| Crystal | Theory | Remark | Result |
|---|---|---|---|
| Ni(001) on Ta2O5(110) (B-type pentoxide structure) | r2SCAN+rVV10 | this method failed a lab check: a work of adhesion's change between two substrates | ideal work of separation (W_sep) 1.52 J m-2; W_adh (upper limit 2 × metal surface energy) 1.52 J m-2; wetting angle 118 deg |
| interface of Si0.875Sn0.125 with Si grown on Si0.75Ge0.25(001) | HSE06 with spin–orbit coupling | - | conduction band offset (Si relative to Si0.875Sn0.125) -0.124 eV; valence band offset (Si0.875Sn0.125 relative to Si) 0.365 eV; calculated Eg(Si0.875Sn0.125) 0.721 eV; calculated Eg(Si) 0.961 eV |
| InGaAs2(100) [P-4m2] [zincblende (110)] deposited on InP(110) [F-43m] | hybrid DFT (HSE06) | not checked against measurements | valence band offset (InGaAs2 relative to InP) 0.47 eV; conduction band offset (InGaAs2 relative to InP) -0.33 eV |
| P63/mmc SrAgP(10-12) on I4/mmm Rb2CaH4(001) | r2SCAN+rVV10 with HSE06 band edges | - | valence band offset (SrAgP relative to Rb2CaH4) 3.60 eV; conduction band offset (SrAgP relative to Rb2CaH4) 0.12 eV |
| Pb2ZrTiO6(110) [I4mm] [perovskite (100)] deposited on SiSe2(010) [Ibam] | r2SCAN+rVV10 with HSE06 band edges | - | valence band offset (Pb2ZrTiO6 relative to SiSe2) 1.23 eV |
| In0.75Al0.25Sb/In0.9375Al0.0625Sb on In0.9375Al0.0625Sb(001) | HSE06 with spin–orbit coupling | - | conduction band offset (In0.9375Al0.0625Sb relative to In0.75Al0.25Sb) -0.193 eV; valence band offset (In0.75Al0.25Sb relative to In0.9375Al0.0625Sb) -0.037 eV; calculated Eg(In0.75Al0.25Sb) 0.424 eV; calculated Eg(In0.9375Al0.0625Sb) 0.193 eV |
| TiAl(110) [P4/mmm]/ZnCl2(010) [Pna2_1] | r2SCAN+rVV10 | - | shortest distance across the interface 2.40 angstrom; potential step due to the interface dipole -1.52 eV |
| film of crystalline W on amorphous ZrO2, with 7 O/nm² at the interface | r2SCAN with HSE06 band edges | a learned potential made the glass; doubtful | hole Schottky barrier 3.981 eV |
| film of crystalline Zr3VN4 on amorphous ZrO2 | DFT (r2SCAN) | a learned potential made the glass; this method failed its lab check | effective work function 3.549 eV |
| monolayer MoS2/Au(100) interface | r2SCAN+rVV10 with HSE06 band edges | this method failed a lab check: a barrier's change between two contacts, against spectra | electron Schottky barrier 0.65 eV; hole Schottky barrier 1.428 eV |
| dilute alloy of Pd in Ag | DFT (r2SCAN) | - | slope of SFE versus solute concentration 1.081 mJ/m² per at.%; SFE of the pure metal 18.212 mJ/m²; volume misfit of the solute atom -3.044 Å3 |
| Ba(110) in contact with paratellurite-structured TeO2(100) | r2SCAN+rVV10 with HSE06 band edges | the interface didn't stay intact | electron Schottky barrier 1.13 eV |
| amorphous SiO2/largely crystalline HfO2 with an oxide layer whose cations are 75% B and 25% P | DFT (r2SCAN) | a learned potential made the glass | change in threshold voltage -0.310 V; Δt (thickness added to the stack) 2.634 angstrom; energy per cation relative to the crystalline oxide -0.092 eV |
| InAs(100) [F-43m] deposited on CdS(100) [F-43m], fit 2 | hybrid DFT (HSE06) | this method missed its lab check | conduction band offset (InAs relative to CdS) -0.67 eV |
| YAg(110) [Pm-3m]/SrV2O6(101) [Pnma] | r2SCAN+rVV10 | - | shortest distance across the interface 2.09 angstrom; potential step due to the interface dipole -0.61 eV |
| Cu2GeTe3(010) [Imm2]/Sb2Se3(100) [Pnma] | r2SCAN+rVV10 | - | shortest distance across the interface 2.51 angstrom; potential step due to the interface dipole 0.13 eV |
| PtF4(010) [Fdd2]/MoTe2(0001) [P6_3/mmc] | r2SCAN+rVV10 | - | separation work 0.63 J m-2; shortest distance across the interface 2.74 angstrom; potential step due to the interface dipole 4.59 eV |
| Ga2O3(0001) [R-3c]/Pd(111) [Fm-3m] | r2SCAN+rVV10 | an idealized interface; this method failed its lab check | high-frequency (clamped-ion) inverse interface capacitance -1.5 m²/F; added EOT (electronic response only) -0.5 angstrom |
| TaMoN(001) [P4/nmm]/CdZnTe2(001) [P-4m2] [zincblende (100)] Schottky contact | r2SCAN+rVV10 with HSE06 band edges | this method failed a lab check: a barrier's change between two metals on one substrate | electron Schottky barrier -0.06 eV; hole Schottky barrier 1.59 eV |
| LaAlO3(110) [Pm-3m]/TaC(100) [Fm-3m] | r2SCAN+rVV10 | this method missed its lab check | film material's bulk static relative permittivity normal to the interface 29.5; ion-clamped dielectric constant of the film's bulk crystal perpendicular to the film plane 4.48 |
| amorphous PrTaO4 on GaN | r2SCAN with hybrid band edges | a learned potential made the glass; 4f levels left out | valence-edge offset (barrier for holes) 1.115 eV |
| HfNCl/In2Se3-tet bilayer | HSE06 with r2SCAN's spin-orbit shift | - | calculated Eg(In2Se3-tet) 1.504 eV; calculated Eg(HfNCl) 3.373 eV |
| Zr(0001) in contact with FeB-structured TiB(210) | r2SCAN+rVV10 | - | ideal work of separation (W_sep) 3.89 J m-2; W_adh (upper limit 2 × metal surface energy) 3.89 J m-2; wetting angle 6 deg; interfacial distance 1.95 angstrom |
| MgO(100) [Fm-3m]/HfN(100) [Fm-3m] | r2SCAN+rVV10 | an idealized interface; this method failed its lab check | high-frequency (clamped-ion) inverse interface capacitance 2.3 m²/F; added EOT (electronic response only) 0.8 angstrom |